DFT results

Crystal	Symmetry	System	Functional	Remark	Result
ScGaAlN₃	P3m1, No. 156	uniaxial strain ε = +0.5% along [1-100]	M06-SX	-	theoretical smallest direct gap 3.628 eV
TaMn₄Ru	F-43m, No. 216	biaxially strained by +1% in the (111) plane	DFT (PBEsol)	without LO-TO splitting	highest optical phonon frequency at Γ 303 cm-1
PdCu₄Sn	F-43m, No. 216	-	WC	-	formation enthalpy -0.1 eV atom⁻¹
In₃AlAsSb₃	P3m1, No. 156	-	DFT (PBEsol)	-	cell volume per atom 32 Å^3/atom
TaNb₂AsSb₂	Imm2, No. 44	-	PET-OMAD-S (machine-learned potential)	-	Voigt–Reuss–Hill shear modulus 67.81 GPa; aggregate Young's modulus Y (VRH) 176.1 GPa; Hill-averaged Poisson ratio 0.298; speed of sound (longitudinal, polycrystalline) 4.939 km s⁻¹; S-wave velocity of the polycrystalline material 2.648 km s⁻¹; elastic-constant Debye temperature TD 326.5 K
AgZr₂Sn	I4/mmm, No. 139	-	HSE06 hybrid DFT	-	electronic density of states near the Fermi level (within about 0.2 eV) 0.667 states/eV per atom; Fermi velocity averaged over the Fermi surface 4.080 10⁵ m/s
NiAu₂CuSn₂	Immm, No. 71	uniaxial strain ε = +1.5% along [001]	DFT (PBEsol)	-	lowest Γ-point phonon frequency excluding acoustic modes (imaginary reported as negative) 52.36 cm-1
wurtzite magnesium selenide	P6₃mc, No. 186	biaxially strained by +1.5% in the (11-20) plane	r2SCAN meta-GGA	without LO-TO splitting	highest optical phonon frequency at Γ 292 cm-1
LaInAl	P6₃/mmc, No. 194	-	HSE06 hybrid DFT	doubtful: it relaxed to a cell whose proportions differ from the given one's by over 8%; without LO-TO splitting	highest optical phonon frequency at Γ 291 cm-1
RbKPtF6	P312	-	r2SCAN meta-GGA	without LO-TO splitting	highest optical phonon frequency at Γ 583 cm-1
SrCaCl₂	R-3m, No. 166	-	HSE06 hybrid DFT	-	C44 7.26 GPa; Hill-averaged Poisson ratio 0.361; speed of sound (longitudinal, polycrystalline) 3.925 km s⁻¹; S-wave velocity of the polycrystalline material 1.833 km s⁻¹; elastic-constant Debye temperature TD 183.8 K
In₄GaP₃Sb₂	R3m, No. 160	-	HISS	-	theoretical band gap 0.0 eV